## HfSn2O6 in P-31m, trigonal
PBEsol results
formation energy: -2.3 eV per atom

## CoAgNi4Al8 in P2/m, monoclinic
PBEsol results
formation energy: -0.5 eV per atom